Computed values

MgHf2Pd3 in P-3m1, #164 by r2SCAN => ε2^inter(3 eV) 7.5, ε2^inter(5 eV) 10
Y4Ni2Ga5 in P2/m, #10 by r2SCAN => ε2^inter(3 eV) 12, ε2^inter(5 eV) 7.2